formula; space group; case; method; remark; result
the gas-phase reaction [Sc(SiH3)3]2 → 2 Sc(SiH3)3; -; -; a collision-limit estimate on r2SCAN-D4//PBE0-D3(BJ); not checked against measurements; "log10 of an upper bound on the high-pressure rate constant in s⁻¹ (200 °C) -18.2; log10 of an upper bound on the high-pressure rate constant in s⁻¹ (300 °C) -11.2; log10 of an upper bound on the high-pressure rate constant in s⁻¹ (400 °C) -6.4"
the reaction MoO2(acac)2* → MoO(acac)2* + O* on Mo(110) precovered with 5.7 CH3 per nm²; -; 1.75 nm² cell, acac: acetylacetonate; harmonic transition-state theory on r2SCAN+rVV10//rev-vdW-DF2; "the same calculation in rev-vdW-DF2 missed its lab check on clean surfaces' barriers; no saddle, and the path may rise further; may be too fast, as any rise to the separated fragments isn't counted"; "log10 of the forward rate constant in s⁻¹ (200 °C) 9.9; log10 of the forward rate constant in s⁻¹ (300 °C) 10.3; log10 of the forward rate constant in s⁻¹ (400 °C) 10.7; log10 of the reaction probability per collision from the gas (300 °C, if the layer doesn't block it) 0.0"
α-cristobalite SiO2(101) with 4.9 single silanols per nm²; -; "band of the Si-O stretch of O bonded to La and Si (the higher in wavenumber of 2 such; one mode per cell) at the reacting site before the step La-O-H* + HfCl4 → La-O-HfCl3* + HCl (earlier: LaCp3 binds at O-H and loses Cp as CpH, then H2O replaces the grafted group's Cp with OH, releasing CpH (twice)), 1.6 nm² cell"; r2SCAN+rVV10; other bonds also changed, which the equation doesn't show; "mean length of the stretching bonds 1.578 Å; Cartesian force constant between the bond's two atoms (along the bond) 33.5 eV/Å²"
O-decorated Σ9 (221)[1-10] symmetric tilt grain boundary in bcc W; -; 1.11 at/nm² of solute; RPBE; the same calculation in r2SCAN missed its lab check; segregation energy from its most stable site in bulk W (negative if bound) (most stable site) -3.28 eV
single interstitial Mo atom in a-HfAl2O5; -; charge state q = +3, arithmetic mean over cells; DFT (r2SCAN); a learned potential made the glass; "Bader charge of Mo (at the transition state of migration) 1.79 e; net spin moment (at the transition state of migration) 3 μB; distance from Mo to its nearest atom (at the transition state of migration) 1.92 Å; strain energy of the glass (at the transition state of migration) 6.20 eV"
the gas-phase ion-pair formation e⁻ + MgCp2(NH3) → MgCp2⁻ + NH3⁺ + e⁻; -; -; r2SCAN-D4//ωB97X-D3(BJ); not checked against measurements; thermochemical threshold energy at 0 K 10.55 eV
a single Mo adatom on Al(111); -; -; transition-state theory on PBEsol with r2SCAN+rVV10's prefactor; "the same calculation in r2SCAN+rVV10 missed its lab check on barriers; the search for paths was incomplete; a lower route may have been missed; functionals disagree on its spin; the prefactor is assumed, and may be tenfold off"; "rate per path of exchange with a surface atom (25 °C) 1e+10 s⁻¹; rate per path of exchange with a surface atom (100 °C) 3.3e+10 s⁻¹; rate per path of exchange with a surface atom (250 °C) 1.2e+11 s⁻¹"
ceria (CeO2); -; Mn substitutional on Ce; hybrid DFT (HSE06); "less sure for a partly filled d or f shell; r2SCAN misplaces the host's 4f levels; the host's gap may be too narrow; this method missed its lab check"; "transition level above valence band (+2/+1) 0.85 eV; transition level below conduction band (+2/+1) 2.78 eV; transition level above valence band (+1/-1) 1.31 eV; transition level below conduction band (+1/-1) 2.32 eV"
N at the Σ17 (410) symmetric tilt grain boundary about [001] in fcc Cu; -; interstitial solute, areal density 3.79 nm⁻²; LAK + Landauer transport; "the same calculation in r2SCAN missed its lab check on pure metals' clean boundaries; may not be converged"; "specific resistance added to the clean boundary's 0.537 fΩ m²; specific resistance 0.670 fΩ m²; mean electron reflection probability 43.2 %; Landauer conductance per area 0.6442 ×10¹⁵ S/m²"
α-Al2O3; R-3c; C on O's site next to Hf on Al's site, charge -1, atom: Al with 1 C at 1.85 Å and 5 O at 1.88 to 2.07 Å, 1.9 Å from the defect; HSE06 ΔSCF on r2SCAN geometries; such values missed their lab check, which had only other elements; core-level Al 2p binding-energy shift (relative to the perfect crystal) -1.66 eV
isolated slab with 6 metal-atom layers built from bulk ferroelectric Pca21 ZrO2 in the (001) orientation; -; polar axis along c, 1×2 supercell, positive face with 2 added OH⁻ and negative face with 2 added H⁺, 1 substitutional La on Zr and 1 substitutional F on O per 53 Å² cell, dopants in the middle layers; PBEsol on r2SCAN+rVV10 geometries; "not checked against measurements; includes a rearrangement of a face; sensitive to the arrangement of H; its sign can depend on which middle layer the dopants took"; change on doping in the vacuum-level step (polarization's positive face minus polarization's negative face) -1.01 eV
rock salt Al0.67Sc0.33N with Mg on 4.17% of the cation sites and Ti on 4.17% of the cation sites; -; stress-free, one quasi-random Al28Sc16Ti2Mg2N48 cell; HSE06 on r2SCAN+rVV10 geometries; this method missed its lab check; computed band gap (counting any defect levels) 2.16 eV
F_O defect in a-In-Ga-Zn-O with a cation ratio of In:Ga:Zn = 1:3:2; -; O site originally coordinated by Ga (1.82 Å) and three Zn (1.99, 2.00 and 2.02 Å); HSE06 (relaxed in HSE06); "a learned potential made the glass; not checked against measurements; one site in one model"; Fermi level, counted upwards from the conduction band minimum, at which the ion takes two electrons and parts into a neutral O vacancy and a distant ion (charge +1) 0.30 eV
luzonite-type Ga3AlAs4; -; Cd substitutional on Ga, alloy with ordered site occupancies; DFT (r2SCAN); -; "distance from the Cd atom to its nearest neighbour, As (charge -1) 2.59 Å; displacement of the Cd atom from the lattice site (charge -1) 0.00 Å"
bare GaAs(110); -; "etch step *Ga + *AsH2 + HF(g) → *Ga-F + AsH3(g) (HF turning AsH2 into AsH3; once the site has reacted with 2 HF), 1.35 nm² cell"; RPBE//r2SCAN+rVV10; "not checked against measurements; a better way to the gas may need less"; overall barrier (largest rise from any state to a later one, desorption included) 0.27 eV
reaction Al(N(CH3)2)2(iPr-amd)* → Al(N(CH3)2)2* + iPr-amd* on Al/Cu-terminated η2-CuAl(001) (axes b < c < a); -; iPr-amd: N,N'-diisopropylacetamidinate; optB88-vdW//rev-vdW-DF2; "the same calculation in rev-vdW-DF2 missed its lab check; DFT didn't follow the whole path"; "activation barrier from the adsorbed reactant 1.23 eV; energy of the transition state relative to the gas-phase reactant -1.52 eV"